Simulation summary

| crystal | symmetry | system | method | remark | result |
|---|---|---|---|---|---|
| amorphous InGaZnO4 of low density (4.75 g/cm³) | - | Ga atom (bonded to 4 O; 2.83 Å from the defect) at an O vacancy (charge +2; the missing O was bonded to 1 In and 2 Ga; nearest metals In at 2.5 Å, Ga at 2.6 Å, Ga at 2.8 Å, Zn at 3.3 Å and Zn at 3.3 Å) | HSE06 on r2SCAN geometries | such values missed their lab check; a learned potential made the glass | C_Q(⁷¹Ga) -25.6 MHz |
| alpha-quartz silicon(IV) oxide | P3_221, No. 154 | F(i)-B(Si), charge -1, spin 1/2, about C1 symmetry, nucleus: O with 2 Si at 1.68 to 1.85 Å, 2.01 Å from the atom with the most spin | PBEsol on HSE06 geometries | the sign means little, as η is near 1 | oxygen-17 quadrupole coupling constant (QCC) 7.09 MHz |